DFT results

1. amorphous TiO2 surface with an OH density of 4.1 nm⁻², reaction O-H* + Hf(NO3)4 → O-Hf(NO3)3* + HNO3, 1.46 nm² cell: rev-vdW-DF2//r2SCAN+rVV10 (remark: r2SCAN+rVV10 missed its lab check on barriers; one patch of a glass that a learned potential made) activation barrier (from the adsorbed state) 0.71 eV, transition-state energy (relative to the separated reactants) -0.73 eV
2. the reaction MoO2(NH)Br* → MoO2NBr* + H* on Mo/N-terminated β-Mo2N(001): optB88-vdW//rev-vdW-DF2 (remark: this method puts whole depositions too far uphill; the program warned about an electronic state) reaction energy (each species adsorbed separately) 0.33 eV
3. clean Si(001)-2×1, band of the symmetric Si-H stretch of SiH3 bonded to Ge (one mode per cell) at the reacting site after the step SiH4(g) → SiH3* + H* (at neighbouring atoms of two dimers in one row (bare Ge and bare Ge)), 2.4 nm² cell: rev-vdW-DF2 (remark: not checked against measurements; the product may have lower forms) infrared intensity (per cell, field normal to the surface) 17 km/mol
4. amorphous Ga-Zn oxide (Ga:Zn = 2:1), O atom (bonded to 2 Ga and 1 Zn; 2.73 Å from the defect) at an O vacancy holding one H (charge +1; as H on metal; the missing O was bonded to 3 Ga; nearest metals Ga at 1.9 Å, Ga at 2.4 Å, Ga at 2.6 Å, Ga at 3.0 Å and Zn at 3.3 Å): LAK on r2SCAN geometries (remark: such values missed their lab check; a learned potential made the glass; includes a lasting rearrangement of the glass) quadrupole coupling C_Q of ¹⁷O 5.14 MHz
5. amorphous In-Ga-Zn oxide (In:Ga:Zn = 2:3:1), O atom (bonded to 2 Ga and 1 Zn at 1.89 to 1.97 Å), defect-free, quenched sample 2: LAK on r2SCAN geometries (remark: such values missed their lab check; a learned potential made the glass; the sign means little, as η is near 1) quadrupole coupling C_Q of ¹⁷O -4.30 MHz
6. gas-phase ion-pair formation e⁻ + BMe(NEt2) → B(NEt2)⁺ + CH3⁻ + e⁻: CCSD(T)//ωB97X-D3(BJ) (remark: not checked against measurements) thermochemical threshold energy at 0 K 10.81 eV
7. gaseous TaEt⁻, quartet, anion of: ethyltantalum: ωB97M-V//ωB97X-D3(BJ) (remark: the doublet is spin-contaminated, so the true gap may differ much) electronic energy of the doublet relative to the quartet 0.51 eV
8. Mo(110), with half a layer of O in threefold hollows (2×1), Cl atom (bonded to 3 Mo of the surface) of reacted SiCl4 (split into Cl3Si (on O) and Cl (on Mo)), coverage 0.89 per nm²: r2SCAN ΔSCF on r2SCAN+rVV10 geometries (remark: not checked against measurements; other products may be lower) core-level Cl 2p3/2 binding-energy shift (relative to Cl bonded to Si in gaseous SiCl4, after adding the adsorbate-free surface's work function) -2.53 eV, initial-state part of the Cl 2p3/2 shift (relative to Cl bonded to Si in gaseous SiCl4, after adding the adsorbate-free surface's work function) 0.65 eV, final-state (screening) part of the Cl 2p3/2 shift (relative to Cl bonded to Si in gaseous SiCl4, after adding the adsorbate-free surface's work function) -3.18 eV
9. F-terminated m-HfO2(-111) (18.3 F nm⁻²), ligand transfer F* + TiCl4 → Cl* + TiFCl3, which hands Cl to a top Hf atom (originally bonded to 5 F and 3 O; already with 1 Cl in place of as many F), 1.31 nm² cell: ωB97M-V//r2SCAN+rVV10 (remark: not checked against measurements; the starting surface has a lower form; the surface is metastable, as it has a lower form) adsorption energy before reaction (negative if bound) -0.70 eV, reaction energy (from the separated reactants to the adsorbed products, before desorption) -0.36 eV
10. reaction CCHCHC(CH)CHC* + O* → CCHCHC(C)CHC* + OH* on the Rh(111) surface: optB88-vdW//rev-vdW-DF2 (remark: the same calculation in rev-vdW-DF2 missed its lab check) activation barrier from the separately adsorbed reactants 1.43 eV
11. Si-terminated bare CoSi2(111) surface (outermost trilayer Si-Co-Si), Cl atom (bonded to Hf; one of 2 alike) of intact adsorbed HfCl4, coverage 0.91 per nm²: PBEsol ΔSCF on r2SCAN+rVV10 geometries (remark: its lab check passed, but had no case like this; at best metastable, as a reacted form is lower) core-level Cl 2p3/2 binding energy (from the Fermi level, calibrated to one measured line) 198.33 eV
12. aqueous-phase ligand substitution [Hg(H2O)6]²⁺ + C2H4NO2⁻ → [Hg(C2H5NO2)(OH)]⁺ + 5 H2O, ligand, in any protonation state: glycinate: DLPNO-CCSD(T)/CBS//B3LYP-D4 plus ωB97M-V/SMD solvation with no outer waters (remark: the same calculation in ωB97M-V/SMD missed its lab check; the method's mean absolute error on like measurements is 9.5 log units) log10 of the binding constant at 25 °C 26.3